{"formula": "elementary step Ru(acac)2(CO)₂(ads) → Ru(acac)(CO)₂(ads) + acac(ads) on B-precovered Ru(0001) (23.9 B/nm²)", "case": "1.59 nm² cell, acac: acetylacetonate", "xc": "RPBE//rev-vdW-DF2", "remark": "the surface itself rearranges; the search may have missed a lower arrangement of the layer; only an estimate, as no saddle converged", "TS energy vs. gas-phase reactant [eV]": 2.53}
{"formula": "BN", "sg": "F-43m", "case": "Mg on B's site next to a vacancy of N, charge -1, spin 1/2, about Cs symmetry, nucleus: N with 4 B at 1.55 to 1.57 Å, 3.85 Å from the atom with the most spin, mean of 2 alike", "xc": "HSE", "smallest-magnitude principal value of the ¹⁴N hyperfine tensor [MHz]": 2.57, "¹⁴N HFC principal value Aii (second largest in magnitude) [MHz]": 2.60, "largest-magnitude principal value of the ¹⁴N hyperfine tensor [MHz]": 3.68, "core spin-polarisation contribution to the ¹⁴N Fermi contact term [MHz]": -0.24}
{"formula": "wurtzite AlN", "sg": "P63mc", "case": "Sc on Al's site next to interstitial H, net spin 0 μB at charge +1 and 1 μB at charge 0, in a metastable form at charge 0", "xc": "HSE", "remark": "one charge is never the lowest (negative U)", "(+/0) level relative to the valence band maximum [eV]": 4.81, "(+/0) level's depth below the conduction band minimum [eV]": 0.78}
{"formula": "SiMe3Cl adsorbed on bare Si(111), with adatoms and rest atoms (2×2)", "case": "coverage 0.65 per nm², intact", "xc": "r2SCAN+rVV10", "remark": "at best metastable, as a reacted form is lower in r2SCAN+rVV10", "shortest adsorbate-surface Cl(ads)···Si(surf) contact (non-bonded) [Å]": 3.59, "largest change in d(Si–Cl) from the free to the adsorbed molecule [Å]": 0.017}
{"formula": "IrSi", "sg": "Pnma", "case": "Ar trapped at a vacancy of Ir, Ar next to 1 Ir and 5 Si, host Si displaced off the lattice sites", "xc": "RPBE on rescaled r2SCAN geometries", "remark": "not checked against measurements; the small cell strains the interstitial, raising its energy", "interstitial Ar–vacancy binding energy without zero-point correction (positive = attractive) [eV]": 2.03, "energy released when the vacancy captures an interstitial Ar atom (positive if exothermic, with r²SCAN zero-point correction) [eV]": 2.02}
{"formula": "MgO", "sg": "Fm-3m", "case": "vanadium (V, which isn't a vacancy) on Mg's site, net spin 1 μB at charge +2 and 2 μB at charge +1", "xc": "r²SCAN", "remark": "this method missed its lab check", "(2+/+) level relative to the valence band maximum [eV]": 1.36, "(2+/+) level's depth below the conduction band minimum [eV]": 4.33}
{"formula": "amorphous In-Ga-Zn-O (In:Ga:Zn = 1:1:2)", "case": "O atom (of a hydroxyl; neighbours Zn at 2.08 Å (which has 4 O), Zn at 2.11 Å (4 O), In at 2.13 Å (5 O); H at 0.988 Å; 0.99 Å from the defect) at interstitial H (charge +1; as a hydroxyl; nearest metals Zn at 2.4 Å, Zn at 2.6 Å, Ga at 2.6 Å, In at 2.8 Å and Ga at 2.8 Å), 1 eV broadening, energy scale calibrated to ZnO's measured peak", "xc": "r2SCAN with a full core hole", "remark": "not checked against measurements; a learned potential made the glass", "maximum cross section σ_max of the sole O K-edge absorption peak [Mb]": 1.55}
{"formula": "a single Au adatom on bare InAs(110)", "xc": "r2SCAN+rVV10", "remark": "this method missed its lab check on metal adatoms; the adatom is metastable, as it's lower once it enters or rearranges the surface; the program warned about an electronic state", "adatom adsorption energy, E_ads = E(slab+atom) − E(slab) − E(atom) [eV]": -2.488}
{"formula": "amorphous In-Ga-Zn-O (In:Ga:Zn = 3:1:1)", "case": "In atom (bonded to 6 O; 3.71 Å from the defect) at an O vacancy holding one H (charge +1; as H on metal; the missing O was bonded to 4 In; nearest metals In at 2.1 Å, In at 2.2 Å, In at 2.6 Å, In at 2.6 Å and In at 3.7 Å)", "xc": "HSE06 on r2SCAN geometries", "remark": "such values missed their lab check, which had only other elements; a learned potential made the glass; the sign means little, as η is near 1", "¹¹⁵In quadrupolar coupling constant C_Q [MHz]": 192}
{"formula": "gaseous HfF4(OMe2)", "case": "name: (dimethyl ether)tetrafluorohafnium", "xc": "binary-encounter-Bethe (BEB) theory on G0W0 levels//ωB97X-D3(BJ)", "remark": "not checked against measurements", "total electron-impact ionization cross section at the peak [Å²]": 15.6, "electron energy E_max at peak ionization cross section [eV]": 100}
{"formula": "clean rutile SnO₂ (110) surface", "case": "ordered monolayer of the thiol C11H24OS (R-SH → RS* + H*, R = 11-hydroxyundecyl, H* on a surface anion), 3.11 molecules per nm², 2 per cell", "xc": "rev-vdW-DF2", "remark": "this kind of calculation missed its lab check; sensitive to the slab's thickness", "adlayer thickness from the outermost atom of the uncoated surface to that of the adsorbates, disregarding hydrogen [Å]": 8.7}
{"formula": "reaction TiF4(g) + Si3H8(g) → TiSi2(s) + SiF4(g) + 4 H2(g)", "xc": "rev-vdW-DF2", "remark": "this method missed its lab check, putting depositions too far uphill", "reaction energy (electronic) [eV]": -1.69, "Gibbs reaction energy at 200 °C, all gases at 1 bar each [eV]": -2.98, "Gibbs reaction energy at 300 °C, all gases at 1 bar each [eV]": -3.22, "Gibbs reaction energy at 400 °C, all gases at 1 bar each [eV]": -3.47}